First-principles data

gaseous In(OAc)2, name: bis(acetato)indium by binary-encounter-Bethe (BEB) theory on G0W0 levels//ωB97X-D3(BJ) (remark: not checked against measurements) -> total electron-impact ionization cross section at 10 eV 0.153 Å², total electron-impact ionization cross section at 12 eV 0.595 Å², total electron-impact ionization cross section at 15 eV 2.07 Å², total electron-impact ionization cross section at 20 eV 5.83 Å², total electron-impact ionization cross section at 30 eV 11.8 Å², total electron-impact ionization cross section at 50 eV 17.7 Å²
Ga dangling-bond centre with two As and one O neighbours near the interface of Al2O3 and cation-terminated In0.5Ga0.5As(001), 0.5 Å into the In0.5Ga0.5As from interface 1, the upper cation-terminated (001) face of In0.5Ga0.5As against Al2O3, total charge 0, reaction: Ga• + HF → Ga-F + H by HISS (remark: one path at one site in one model; the released atom ends up bonded, not free; an end point may not be fully relaxed; the path dips below its start; the reactants have a lower arrangement; not checked against measurements) -> energy of the initial state relative to the neutral dangling bond alone and HF in the gas -0.32 eV
HfO2/SiO2/Si(001), O atom (bonded to 2 Si at 1.60 to 1.68 Å with an angle of 146°; 2.5 Å from the defect's centre; at the Si/SiO2 interface at the channel's upper face) at interstitial H (charge +1; 0.9 Å into the Si from the Si/SiO2 interface at the channel's upper face) in a stack by r²SCAN ΔSCF on HSE06 geometries (remark: atoms' shifts narrowly missed their lab check; one small model of the interface) -> core-level O 1s binding-energy shift (relative to the same atom without the defect) 0.94 eV
clean ZrN(100) surface, ordered monolayer of the phosphonic acid C18H39O3P (R-PO(OH)2 → RPO3H* + ½ H2, R = octadecyl) by BEEF-vdW on rev-vdW-DF2 geometries (remark: this kind of calculation missed its lab check) -> packing density with the lowest energy per molecule (out of 3.18, 3.82 and 4.77) 3.18 molecules/nm²
rock salt-type AlN:In,Gd (8.33% In, 8.33% Gd, relative to all cations), zero external stress, random alloy modelled by one Al40In4Gd4N48 SQS by HSE06 on r²SCAN+rVV10 geometries (remark: the same calculation in r2SCAN+rVV10 missed its lab check) -> energy relative to the wurtzite phase 444.8 meV per formula unit
tetragonal Ti2CN (space group #141), F trapped at a vacancy of N, fluorine absorbed from gaseous F2 at a site bordered by 6 Ti, counting the cost of creating the vacancy by moving one N to its elemental phase by RPBE on rescaled r²SCAN geometries (remark: not checked against measurements) -> solution energy (without zero-point energy) -1.26 eV, solution energy (with zero-point energy from r2SCAN) -1.24 eV
a shorted capacitor of polar (Pca21) Hf0.5Zr0.5O2 (001) between Ti-ended TiN(111) electrodes, 8 cation planes thick, ordered alloy, rock-salt TiN strained to fit the film, abrupt single-domain model, polarization counted from cubic fluorite, with 1/2 F added for each outermost cation at its top interface, at the bottom electrode by TASK on r²SCAN+rVV10 geometries (remark: the same calculation in r2SCAN+rVV10 missed its lab check; sensitive to spin; includes any change in the interface's bonding) -> change in the electron barrier on polarization switching (pointing away from the electrode minus toward it) 0.69 eV
zinc-blende ZnTe, silicon at the tellurium position, charge state -2, free-carrier scattering neglected, defect concentration 1 × 10²⁰ cm⁻³ by PBEsol (partly with r²SCAN force constants) + T-matrix and Boltzmann transport (remark: the same calculation in r2SCAN missed its lab check on dopants that give free carriers; the change in the bonds probably reaches beyond the atoms calculated) -> mean phonon-defect scattering rate from the mass change alone (0.5 THz) 0.056 ns⁻¹, mean phonon-defect scattering rate from the mass change alone (1 THz) 1.1 ns⁻¹, mean phonon-defect scattering rate from the mass change alone (1.5 THz) 8.3 ns⁻¹, mean phonon-defect scattering rate from the mass change alone (2 THz) 26 ns⁻¹